Computed values

Formula	Space group	System	Functional	Remark	Result
clean Si(100)-p(2×2) surface with asymmetric dimers	-	Cl atom (bonded to Si of the surface) of reacted TaCl5 (split into Cl4Ta (on Si) and Cl (on Si)), coverage 0.85 per nm²	PBEsol ΔSCF on r2SCAN+rVV10 geometries	not checked against measurements; other products may be lower	Cl 2p3/2 core-electron binding energy (CEBE) shift referenced to the mean CEBE of the inequivalent Cl atoms attached to Ta in an isolated TaCl₅ molecule -2.05 eV
bare Al(111)	-	surface Al atom (bonded to 10 Al, and to Mo of the adsorbate; 2.2 Å below the adsorbate-free surface's top heavy atom) beside the adsorbed product of the step MoO2Cl* → MoO2* + Cl* (earlier: MoO2Cl2 dissociates at its bond to Cl), coverage 0.91 per nm²	PBEsol ΔSCF on r2SCAN+rVV10 geometries	its lab check passed, but had no case like this; the product may have lower forms	Al 2p3/2 XPS peak position on a Fermi-referenced binding-energy scale calibrated with one measured line 72.56 eV; aluminum 2p3/2 core-electron binding energy shift (ΔCEBE) from the same level in the substrate -0.08 eV
conversion of hexafluoroacetylacetonate and H₂O to hexafluoroacetylacetone (enol) and OH on ruthenium (0001) (all species adsorbed)	-	Hhfac: hexafluoroacetylacetone (enol), hfac: hexafluoroacetylacetonate	rev-vdW-DF2	this method missed its lab check; a lower minimum lies just before the saddle	activation energy relative to the separately adsorbed reactants 0.10 eV
amorphous Ta₂O₅ surface with an OH density of 4.7 nm⁻²	-	reaction O-[C4H12NSi]* + MoCl5 → O-MoCl4* + [C4H12NSi]Cl at a full inhibitor layer of bis(dimethylamino)dimethylsilane (bound by SiMe2(NMe2)2 + H* → SiC4H12N* + C2H7N; 3.1 per nm²), less one molecule per cell,, 1.27 nm² cell, gas at 10 Pa	transition-state theory on rev-vdW-DF2//r2SCAN+rVV10	not checked against measurements; an unconfirmed saddle; one patch of a glass that a learned potential made; other bonds change too; the adsorbed precursor is ionized, so this holds only at about one per cell; the slab has a lower form; with estimated vibrations	log10 of the rate constant from the adsorbed state in s⁻¹ at 400 °C -0.5
α-cristobalite SiO₂(101) with 4.9 single Si-OH groups per nm²	-	reaction O-H* + SiMe2(NMe2)2 → O-SiMe(NMe2)2* + CH4 (first ligand exchange), 1.63 nm² cell	ωB97M-V//r2SCAN+rVV10 with a CCSD(T) cluster correction	not checked against measurements	energy of adsorption before reaction, with negative values for bound states -0.96 eV; reaction energy ΔE, separated reactants → separated products -2.02 eV; pre-desorption reaction energy, from separated reactants to adsorbed products -2.22 eV; product desorption energy 0.19 eV
In-Ga-Zn oxide (amorphous, 4:1:1 metal atomic ratio)	-	O atom (neighbours Ga at 1.87 Å (which has 4 O), Ga at 1.88 Å (3 O), In at 2.15 Å (5 O); 3.97 Å from the defect) at an O vacancy holding one H (charge 0; as H on metal; the missing O was bonded to 3 In and 1 Ga; nearest metals In at 2.1 Å, In at 2.4 Å, Ga at 2.6 Å, In at 3.0 Å and In at 3.0 Å)	HSE06 on r2SCAN geometries	a learned potential made the glass; this form is never the stable one in HSE06	s-channel spin population in the atom's projector augmented-wave sphere 0.005 electrons; p-electron spin moment of the atom within its PAW sphere 0.052 electrons
Ni2AuSn4	R-3m	r2SCAN structure	r2SCAN + Boltzmann transport with a constant relaxation time	this method missed its lab check on Hall coefficients for a constant mean free path; the mean Hall coefficient's sign depends on the scattering that is assumed; so anisotropic that a polycrystal's value can lie far from the mean	295 K ordinary Hall coeff. (low field, B along a, − for electrons, + for holes) 1.41 ×10⁻¹⁰ m³/C; normal Hall coefficient at 295 K in a weak magnetic field parallel to c (negative for n-type conduction) 1.10 ×10⁻¹⁰ m³/C; directional mean of the ordinary Hall coefficient for ωcτ ≪ 1 at 295 K (RH < 0 for electrons) 1.30 ×10⁻¹⁰ m³/C
dissociation of adsorbed PH into adsorbed H and P on the Ni-terminated δ-Ni₂Si(100) surface (lattice parameters b < a < c)	-	-	rev-vdW-DF2	this method missed its lab check	activation energy (Ea) relative to the adsorbed reactant state 0.10 eV
bare Cu2O(111)	-	ordered monolayer of the thiol C10H5F17S (R-SH → RS* + H*, R = 1H,1H,2H,2H-perfluorodecyl, H* on a surface anion), 1.61 molecules per nm², 1 per cell	BEEF-vdW on rev-vdW-DF2 geometries	this kind of calculation missed its lab check; such changes were mostly too negative; a non-stoichiometric surface may be more stable; includes a rearrangement of the surface	change in work function after coating, taken as the vacuum-level step with band bending neglected -0.40 eV
clean Mo(110)	-	bis(ethylbenzene)molybdenum adsorbed on a full inhibitor layer of ethanol (bound by EtOH → C2H5O* + ½ H2; 5.9 per nm²), less one molecule per cell,, 1.54 nm² cell	optB88-vdW//r2SCAN+rVV10	not checked against measurements; the reference layer relaxed to a lower form	adsorption energy for molecular (undissociated) adsorption, negative if favorable -0.93 eV
initially bare cubic TaN(100), after replacing 5.2 N per nm² by 3 F each	-	0.77 nm² cell	RPBE//r2SCAN+rVV10	a rebuilt layer, which a real surface needn't reach; r2SCAN+rVV10's magnetism here may be an artefact; the slab may be too thin; the starting surface has a lower form	electron work function 3.83 eV; modification-induced work function change, ΔΦ 0.89 eV
short-circuited capacitor of tetragonal P4mm BaTiO₃(001) with Ru-terminated RuAl(001) electrodes	-	16 cation planes thick, ending in TiO2 below and BaO above, CsCl-type RuAl strained to fit the film, abrupt single-domain model, polarized away from the top interface, at the interface that the polarization points away from	r2SCAN+rVV10	not checked against measurements; the electrode is strained by up to 5.9%	number of contacts per unit area between film O and electrode Ru atoms 6.4 per nm²; minimum distance between O in the film and Ru in the electrode 2.03 Å; average O(film)–Ru(electrode) contact distance 2.03 Å; number of contacts per unit area between film Ba and electrode Ru atoms 31.8 per nm²; minimum distance between Ba in the film and Ru in the electrode 2.74 Å; average Ba(film)–Ru(electrode) contact distance 3.49 Å